Simulation summary

CsFe₁₂O₄₈Si₁₆ [C2, #5] by r2SCAN+U+rVV10 → cell volume per atom 12.8 Å³ per atom
N₂TaZn [P3m1, #156] by r2SCAN → cell volume per atom 13.0 Å³ per atom
BiGeRuO7 [P1] by r2SCAN+rVV10 → density ρ 6.57 g/cc, ΔE vs. competing phases 25 meV/atom, atomisation energy per atom 4.63 eV atom⁻¹, total density of states (TDOS) at EF 0.14 per eV per atom
orthorhombic potassium cyanide [Pmmn, #59] by HSE06 → calculated VBM–CBM gap 6.89 eV